monoclinic GeSi5 [#12], neutral Ge vacancy (V_Ge), 36 atoms/cell; DFT (LDA); average outward breathing displacement of the defect's nearest neighbours -0.276 angstrom; maximum change in position of a host atom 0.310 angstrom